Formula	System	Functional	Remark	Result
metal/barrier/metal stack of fcc Rh(111), 6 atomic planes of NaCl-structure TiN(001), and fcc Rh(111)	written from the bottom layer up, lattice-matched with 16:11:16 surface cells, strains up to 1.6%, close-packed rows misoriented by 4° at the lower interface and 4° at the upper, upper lead a twin of the lower	r2SCAN meta-GGA	this method missed its lab check; an idealized interface; it has moments that may be an artifact	work of adhesion of the interface between the lower Rh and the TiN layer 2.25 J/m2; work of adhesion W_ad of the interface between TiN and the top Rh layer 2.21 J/m2
gas-phase ion-pair formation e⁻ + GeHMe2Cl → GeHMeCl⁺ + CH3⁻ + e⁻	-	r2SCAN-D4//ωB97X-D3(BJ)	not checked against measurements	E_th (thermochemical, 0 K) 10.76 eV